DFT-HSE06 run on alpha-tellurium dioxide, platinum on the tellurium site (Pt_{Te}) (remark: this charge state isn't settled) finished: distance from the Pt atom to its nearest neighbour, O (charge 0) = 1.83 Å, displacement of the Pt atom from the lattice site (charge 0) = 0.51 Å, distance from the Pt atom to its nearest neighbour, O (charge -1) = 1.95 Å, displacement of the Pt atom from the lattice site (charge -1) = 0.44 Å, distance from the Pt atom to its nearest neighbour, O (charge -2) = 2.02 Å, displacement of the Pt atom from the lattice site (charge -2) = 0.61 Å
DFT-r2SCAN run on HfSiO₄ (hafnium silicate) [No. 141], platinum interstitial defect (Ptᵢ) finished: distance from the Pt atom to its nearest neighbour, O (charge +4) = 1.99 Å, distance from the Pt atom to its nearest neighbour, O (charge +3) = 1.99 Å, distance from the Pt atom to its nearest neighbour, O (charge +2) = 1.97 Å, distance from the Pt atom to its nearest neighbour, O (charge +1) = 2.00 Å, distance from the Pt atom to its nearest neighbour, O (charge 0) = 2.01 Å, distance from the Pt atom to its nearest neighbour, Si (charge -2) = 2.20 Å
DFT-r2SCAN run on rhombohedral yttrium oxyfluoride, platinum on the yttrium site (Pt_{Y}) finished: distance from the Pt atom to its nearest neighbour, O (charge +3) = 1.83 Å, displacement of the Pt atom from the lattice site (charge +3) = 0.27 Å, distance from the Pt atom to its nearest neighbour, O (charge +2) = 1.90 Å, displacement of the Pt atom from the lattice site (charge +2) = 0.28 Å, distance from the Pt atom to its nearest neighbour, O (charge 0) = 1.92 Å, displacement of the Pt atom from the lattice site (charge 0) = 1.08 Å
DFT-r2SCAN run on wurtzite BeO [P63mc], Pt on Be's site finished: distance from the Pt atom to its nearest neighbour, O (charge -2) = 1.99 Å, displacement of the Pt atom from the lattice site (charge -2) = 0.46 Å, distance from the Pt atom to its nearest neighbour, Be (charge -4) = 2.16 Å, displacement of the Pt atom from the lattice site (charge -4) = 0.11 Å
DD-RSH-CAM run on ordered PbZr₀.₅Ti₀.₅O₃ [No. 160], platinum interstitial defect (Ptᵢ) finished: distance from the Pt atom to its nearest neighbour, O (charge +5) = 1.92 Å, distance from the Pt atom to its nearest neighbour, O (charge +4) = 2.01 Å, distance from the Pt atom to its nearest neighbour, O (charge +3) = 2.02 Å, distance from the Pt atom to its nearest neighbour, O (charge +2) = 2.02 Å
DFT-r2SCAN run on ZrSiO₄ (zirconium silicate) [No. 141], platinum on the silicon site (Pt_{Si}) (remark: this charge state isn't settled) finished: distance from the Pt atom to its nearest neighbour, O (charge +2) = 1.80 Å, displacement of the Pt atom from the lattice site (charge +2) = 0.31 Å